formula	symmetry	system	measured	method	remark	CBM depth below vacuum [eV]
InGaAlP3	Imm2	(010) surface, 4.0 Å film	-	HSE06@PBE	-	3.4
Al2GaAs3	P3m1, #156	(11-20)-oriented surface, 6.0 Å thick film	-	HSE06@PBE	-	4.8
In2TeSe	Cm, #8	nanosheet, layer number N = 1	-	PBE+D3(BJ)	doubtful	4.1
Si2CGe	Pmc2_1, #26	(110)-oriented surface, 9.0 Å thick film	-	DFT-PBE	-	4.2
Sc2AlN3	I4/mmm, #139	(001)-oriented surface, 13.1 Å thick film	-	DFT (LDA)	-	3.3
GaInSe2	Cm, #8	nanosheet, 2-layer	-	DFT (LDA)	-	4.5
beta-TaNO	P2_1/c, #14	(001)-oriented surface, 5.2 Å thick film	-	DFT-PBE	-	4.6
Zn2CdSe3	P6_3mc, #186	(10-10)-oriented surface, 7.1 Å thick film	-	HSE06@PBE	-	3.8
Pb3MgI8	P2/m, #10	nanosheet, layer number N = 1	-	revPBE+D3(BJ)	-	3.1
tetragonal SrHfO3	I4/mcm	(100) surface, 5.8 Å film	-	DFT-PBE	-	1.8
GaSb	-	(110)-oriented surface, 4.3 Å thick film	electron affinity 4.06 eV (single crystal, (110) face, photoelectric threshold minus gap)	DFT-PBEsol	-	3.9
TiHfO4	Pc, #7	(010)-oriented surface, 9.9 Å thick film	-	DFT-r2SCAN	-	4.1
In5As4Sb	I-4m2, #119	(100)-oriented surface, 4.4 Å thick film	-	DFT-PBEsol	-	3.7
In4Se3S	Cm, #8	nanosheet, 2-layer	-	PBEsol+D3	doubtful	4.6
Sc3BiSe2Te4	-	nanosheet	-	DFT-PBEsol	doubtful	5.1
In2NAs	Pmn2_1, #31	(100)-oriented surface, 7.8 Å thick film	-	DFT-PBE	-	4.4
CdSbS2Cl	Pnma	(001) surface, 12.8 Å film	-	DFT (LDA)	-	4.7
KO3Cl phase II	R3m, #160	(11-20)-oriented surface, 8.6 Å thick film	-	HSE06@PBE	-	0.8
Sb4Se3Te3	C2/m, #12	nanosheet, layer number N = 1	-	PBE+D3	-	4.2
MoSeTe	P6_3mc, #186	nanosheet, layer number N = 1	-	HSE06@PBE	doubtful	3.8
Al2CS	R3m	(11-20) surface, 8.6 Å film	-	DFT-PBEsol	-	4.1
Al2NP	P3m1, #156	(11-20)-oriented surface, 7.0 Å thick film	-	DFT-PBE	-	3.8
AgGaTe2	I-42d	(110) surface, 8.9 Å film	-	HSE06@PBE	-	3.7
In3PAsSb	Cm, #8	(010)-oriented surface, 6.5 Å thick film	-	DFT (LDA)	-	4.6
Cr3AlO4Cl4	-	sheet	-	DFT-HSE06	doubtful	4.1
CuPt-ordered GaAlAs2	R3m	(11-20) surface, 6.0 Å film	-	DFT-r2SCAN	-	4.9
Li4NH	I41/a	(001) surface, 12.3 Å film	-	DFT-r2SCAN	-	1.2
wurtzite AlAs	P6_3mc, #186	(11-20)-oriented surface, 8.1 Å thick film	AlAs (zincblende, F-43m): electron affinity 3.51 eV (298 K)	DFT-r2SCAN	-	3.8
TeSe	C2, #5	(100)-oriented surface, 22.3 Å thick film	-	HSE06@PBE	-	4.7
Ag2O3	Fdd2, #43	(010)-oriented surface, 12.9 Å thick film	-	PBE+D4	-	6.4
Sn2SSe3	Pc	sheet, 1 layer	-	DFT (LDA)	doubtful	5.5
Ge2SSe	Pmc2_1, #26	nanosheet, 2-layer	-	DFT (LDA)	doubtful	3.7